Computed values

LiBiTi2O6 (P1, #1) / r2SCAN meta-GGA / net moment 0.00 μB per atom
BiAlF6 (R-3, #148) / r²SCAN+rVV10 / volume 13.2 Å³ per atom